Simulation summary

With PBE, we obtain for cubic Zr$_{3}$Cd (space group Pm-3m) (in the Zr$_{3}$Al lattice) a near-Fermi-level density of states (DOS, window half-width ≈ 0.2 eV) of 0.901 states/eV per atom, an average Fermi velocity of 2.960 10⁵ m/s, a direction-averaged ω$_{p}$ of 3.618 eV and a ρ$_{0λ}$ averaged over transport directions of 15.20 10⁻¹⁶ Ω m².
With PBE, we obtain for BiTaTe4 (space group P-6m2) a near-Fermi-level density of states (DOS, window half-width ≈ 0.2 eV) of 0.842 states/eV per atom.
With BLYP, we obtain for rhombohedral FeBSe$_{3}$ (space group R-3c) (remark: doubtful) a near-Fermi-level density of states (DOS, window half-width ≈ 0.2 eV) of 0.670 states/eV per atom.
Calculations on Ru2FeTa (space group Fm-3m) with r2SCAN yield a near-Fermi-level density of states (DOS, window half-width ≈ 0.2 eV) of 0.284 states/eV per atom, an average Fermi velocity of 4.962 10⁵ m/s, a spin polarization near the Fermi level of -24.60 % and a max. atomic spin moment m$_{s}$ of 3.474 Bohr magnetons.
With r2SCAN, we obtain for PdAuAg6 (space group P4/mmm) (-0.8% biaxial strain in the (001) plane) a near-Fermi-level density of states (DOS, window half-width ≈ 0.2 eV) of 0.213 states/eV per atom, a total energy per atom referenced to zero strain of 0.493 meV/atom and an avg. in-plane stress (+ = tension) of -0.751 GPa.
Calculations on orthorhombic SrSnS$_{3}$ (space group Amm2) (at a pressure of 3 GPa) with TPSS yield a near-Fermi-level density of states (DOS, window half-width ≈ 0.2 eV) of 0.206 states/eV per atom.
With PBE+SOC, we obtain for cubic HgSb$_{3}$ (space group Pm-3m) (remark: doubtful) a near-Fermi-level density of states (DOS, window half-width ≈ 0.2 eV) of 0.718 states/eV per atom and an average Fermi velocity of 5.190 10⁵ m/s.
Calculations on hexagonal MoN (molybdenum mononitride) (space group P6$_{3}$/mmc) (+4.5% [11-20]/[1-100] shear strain) with WC yield a near-Fermi-level density of states (DOS, window half-width ≈ 0.2 eV) of 0.400 states/eV per atom.
Calculations on AgCuAl (space group I4mm) (at 16 GPa) with r2SCAN yield a near-Fermi-level density of states (DOS, window half-width ≈ 0.2 eV) of 0.195 states/eV per atom and an average Fermi velocity of 11.67 10⁵ m/s.
Calculations on NiCuAl (space group Cm) with PBEsol yield a near-Fermi-level density of states (DOS, window half-width ≈ 0.2 eV) of 0.502 states/eV per atom.
Calculations on rhombohedral CrZrCN (space group R3m) with PBEsol (remark: not the ground state) yield a near-Fermi-level density of states (DOS, window half-width ≈ 0.2 eV) of 0.579 states/eV per atom, an average Fermi velocity of 3.005 10⁵ m/s, a spin polarization near the Fermi level of 50.72 % and a max. atomic spin moment m$_{s}$ of 2.154 Bohr magnetons.
Calculations on tetragonal Fe$_{3}$Co$_{2}$Pd (space group P4/mmm) with PBE yield a near-Fermi-level density of states (DOS, window half-width ≈ 0.2 eV) of 0.675 states/eV per atom, a spin polarization near the Fermi level of -56.49 % and a max. atomic spin moment m$_{s}$ of 2.889 Bohr magnetons.